Calculated properties

HISS+SOC run on tetragonal CdSiN2 [I-42d, tetragonal], (110) surface plane, thickness t = 16.9 Å finished: E_vac − E_CBM = 3.23 eV
HSE03 run on monoclinic Sr2ScNbO6 [P21/c, monoclinic], (010) surface plane, thickness t = 11.4 Å finished: E_vac − E_CBM = 2.38 eV
HSE06 run on tetragonal VNbO4 [I41/a, tetragonal], (001) surface plane, thickness t = 12.6 Å finished: E_vac − E_CBM = 3.92 eV
HSEsol run on GaAl3BAs5 [R3m], (11-20) surface, 3.9 Å film finished: E_vac − E_CBM = 3.67 eV
HSE06 run on Pb6S5Te [C2/m], (010) surface, 12.8 Å film finished: E_vac − E_CBM = 3.08 eV
r2SCAN run on monoclinic Nb2Te3 [P21/m, monoclinic], (010) surface plane, thickness t = 5.4 Å finished: E_vac − E_CBM = 4.52 eV
BEEF-vdW run on tetragonal BaGaAlTe4 [P4/nbm, tetragonal], (100) surface plane, thickness t = 4.2 Å finished: E_vac − E_CBM = 3.72 eV
PBEsol run on Ag2CdGeSe2Te2 [Fmm2], (110) surface, 15.3 Å film finished: E_vac − E_CBM = 4.35 eV
HSE06 run on cubic PbTe2 [Pa-3, cubic], (001) surface plane, thickness t = 15.3 Å finished: E_vac − E_CBM = 3.56 eV
PBEsol run on Ga4P3Sb [Cm], (010) surface, 5.9 Å film finished: E_vac − E_CBM = 5.00 eV
PBEsol run on trigonal Cd2ZnS2Te [P3m1, trigonal], (11-20) surface plane, thickness t = 6.2 Å finished: E_vac − E_CBM = 3.96 eV
r2SCAN run on GaAlSSe2 [Cc], (010) surface, 17.2 Å film finished: E_vac − E_CBM = 3.73 eV
r2SCAN run on trigonal LiGeBiTe3 [P3m1, trigonal], (11-20) surface plane, thickness t = 8.5 Å finished: E_vac − E_CBM = 3.73 eV
rev-vdW-DF2 run on orthorhombic ordered In0.4Al0.6Sb [Imm2, orthorhombic], (100) surface plane, thickness t = 8.9 Å finished: E_vac − E_CBM = 4.09 eV
PBEsol run on rhombohedral NaAcTe2 [R-3m, rhombohedral], (11-20) surface plane, thickness t = 7.1 Å finished: E_vac − E_CBM = 3.01 eV
PBEsol+D3 run on trigonal MgBe2N2 [P-3m1, trigonal], (10-11) surface plane, thickness t = 6.8 Å finished: E_vac − E_CBM = 1.15 eV